We ran MACE-MPA-0 (machine-learned potential) on rhombohedral Sr2PtZn3 [R-3m] (remark: without LO-TO splitting) and found that its top zone-centre optical mode is 131 cm⁻¹.
When trigonal K2BaO2 [P-3m1] is calculated with r2SCAN meta-GGA (remark: doubtful: two programs disagree under PBEsol), the hole effective mass (harmonic mean over directions) is 3.930 mₑ.
We ran r²SCAN+D3(BJ)-ATM on orthorhombic ordered In0.75Ga0.25Sb [Amm2] and found that its atomic volume is 33 Å³/atom.
We ran r2SCAN meta-GGA on tetragonal ordered Ge0.125Si0.875 [P-4m2] (+3% isotropic strain within the (001) plane) and found that its atomic volume is 21 Å³/atom.
When CdZnGeSe4 [I-4] (+1.2% uniaxial strain along [100]) is calculated with r2SCAN meta-GGA, the cell parameter along the c axis is 11.72 Å, the ρ_calc is 5.217 g/cm^3, the average nearest-neighbour interatomic distance is 2.436 Å, the minimum first-shell coordination distance d_min of Se is 2.383 Å, the longest Se–X distance (X = first-shell neighbor) is 2.644 Å and the mean transverse strain ε_trans is -0.485 %.
We ran rVV10 on tetragonal TiMoN [P4/nmm] and found that its average DOS within approximately ±0.2 eV of the Fermi level is 0.667 states/eV per atom.
We ran r2SCAN meta-GGA on monoclinic Y5LuN6 [C2/m] (remark: without LO-TO splitting) and found that its top zone-centre optical mode is 575 cm⁻¹.
When trigonal CaMg5As4 [P-3m1] is calculated with r2SCAN meta-GGA (remark: without LO-TO splitting), the top zone-centre optical mode is 289 cm⁻¹.
When tetragonal IrAgSn4 [P4/mmm] is calculated with r2SCAN meta-GGA, the lattice parameter a is 4.588 Å, the cell parameter along the c axis is 6.657 Å, the ρ_calc is 9.183 g/cm^3, the average nearest-neighbour interatomic distance is 2.800 Å and the Ag–neighbour distance averaged over the 8 closest atoms is 2.888 Å.
We ran vdW-DF-cx on K4Cu4SeS3 [Imm2] (remark: doubtful: it includes the strain energy of another functional's geometry) and found that its E_mix (ref. KCuSe and KCuS, both P63/mmc) is 4.613 meV/atom.
When tetragonal VF5 [P4/n] (at 1.5 GPa) is calculated with r²SCAN+D3(BJ) (remark: without LO-TO splitting), the top zone-centre optical mode is 782 cm⁻¹.
When cubic Rb2SCl6 [Fm-3m] (+0.5% axial strain in the [111] direction) is calculated with WC, the computed smallest direct gap is 2.362 eV.
We ran HSE03+SOC on rhombohedral In3Ga2P2Sb3 [R3m] and found that its computed band-gap energy is 0.2 eV.
When VRh3 [Pm-3m] (+2.4% uniaxial strain along [001], other dimensions held) is calculated with DFT (PBEsol), the computed band-gap energy is 0.0 eV.
We ran BLYP on BaZn2MgSi2O8 [P-3] (remark: without LO-TO splitting) and found that its top zone-centre optical mode is 907 cm⁻¹.
When tetragonal AuCuGa2Se4 [I-4] is calculated with DFT (PBEsol), the single-crystal elastic constant C44 is 30.37 GPa, the Voigt-Reuss-Hill Poisson ratio ν_VRH is 0.344, the vL (polycrystal) is 3.929 km s⁻¹, the transverse acoustic velocity vT in polycrystalline form is 1.918 km s⁻¹ and the elastic Debye temperature θD is 226.3 K.